1. Ni-substituted Al3Ta(110) (Al-terminated, one Al → Ni, site depth 4.0 Å): rev-vdW-DF2 height h of Ni above the top atoms of the bare surface -3.86 Å, distance of Ni from the ideal lattice position 0.11 Å, closest nickel–tantalum contact distance 2.63 Å, closest nickel–aluminum contact distance 2.73 Å, Bader charge of the nickel atom -0.87 e, maximum atomic displacement d_max in the host 0.08 Å
2. single Ni_Mo defect on a site 4.0 Å under the stepped (321) surface of Mo: rev-vdW-DF2 height h of Ni above the top atoms of the bare surface -3.99 Å, distance of Ni from the ideal lattice position 0.05 Å, closest nickel–molybdenum contact distance 2.67 Å, Bader charge of the nickel atom -0.41 e, maximum atomic displacement d_max in the host 0.08 Å
3. single nickel atom substituted into the aluminum lattice 4.7 Å beneath the (111) face: rev-vdW-DF2 height h of Ni above the top atoms of the bare surface -4.83 Å, distance of Ni from the ideal lattice position 0.13 Å, closest nickel–aluminum contact distance 2.74 Å, Bader charge of the nickel atom -0.95 e, maximum atomic displacement d_max in the host 0.22 Å
4. Ni in place of one Al atom 4.3 Å below the Al/Rh-terminated RhAl(110) surface: rev-vdW-DF2 height h of Ni above the top atoms of the bare surface -4.33 Å, distance of Ni from the ideal lattice position 0.02 Å, closest nickel–rhodium contact distance 2.56 Å, closest nickel–aluminum contact distance 2.94 Å, Bader charge of the nickel atom 0.05 e, maximum atomic displacement d_max in the host 0.05 Å
5. Ni in place of one Mo atom 1.1 Å below the Si-terminated tetragonal MoSi2(112) surface: rev-vdW-DF2 (remark: metastable, as a structure with a displaced host atom lies lower) height h of Ni above the top atoms of the bare surface -1.42 Å, distance of Ni from the ideal lattice position 0.28 Å, closest nickel–silicon contact distance 2.37 Å, Bader charge of the nickel atom -0.34 e, maximum atomic displacement d_max in the host 0.33 Å
6. Ni_Al defect 2.2 Å beneath the Al/Ir-terminated (110) surface of IrAl: rev-vdW-DF2 height h of Ni above the top atoms of the bare surface -2.28 Å, distance of Ni from the ideal lattice position 0.04 Å, closest nickel–iridium contact distance 2.50 Å, closest nickel–aluminum contact distance 2.97 Å, Bader charge of the nickel atom 0.21 e, maximum atomic displacement d_max in the host 0.07 Å
7. Ni substituting for one Mo atom at a depth of 2.4 Å in Si-terminated Mo3Si(110): rev-vdW-DF2 height h of Ni above the top atoms of the bare surface -2.49 Å, distance of Ni from the ideal lattice position 0.16 Å, closest nickel–silicon contact distance 2.37 Å, closest nickel–molybdenum contact distance 2.50 Å, Bader charge of the nickel atom -0.31 e, maximum atomic displacement d_max in the host 0.32 Å
8. Ni-doped ferromagnetic Co(0001) (one Co site substituted, 1.9 Å below the surface): rev-vdW-DF2 height h of Ni above the top atoms of the bare surface -1.96 Å, distance of Ni from the ideal lattice position 0.02 Å, closest nickel–cobalt contact distance 2.43 Å, Bader charge of the nickel atom -0.11 e, change in the slab's magnetic moment -0.8 μB, maximum atomic displacement d_max in the host 0.01 Å
9. Ni in place of one Ru atom in the top plane of the stepped Ru(10-15) surface: rev-vdW-DF2 height h of Ni above the top atoms of the bare surface -0.05 Å, distance of Ni from the ideal lattice position 0.05 Å, closest nickel–ruthenium contact distance 2.46 Å, Bader charge of the nickel atom -0.04 e, maximum atomic displacement d_max in the host 0.03 Å
10. single nickel atom substituted into the tungsten lattice 2.2 Å beneath the (110) face: rev-vdW-DF2 height h of Ni above the top atoms of the bare surface -2.31 Å, distance of Ni from the ideal lattice position 0.14 Å, closest nickel–tungsten contact distance 2.65 Å, Bader charge of the nickel atom -0.30 e, maximum atomic displacement d_max in the host 0.09 Å
11. Ni-substituted TaSi2(10-12) (Si-terminated, one Si → Ni, site depth 0.4 Å): rev-vdW-DF2 height h of Ni above the top atoms of the bare surface -0.48 Å, distance of Ni from the ideal lattice position 0.19 Å, closest nickel–silicon contact distance 2.36 Å, closest nickel–tantalum contact distance 2.56 Å, Bader charge of the nickel atom -0.47 e, maximum atomic displacement d_max in the host 0.60 Å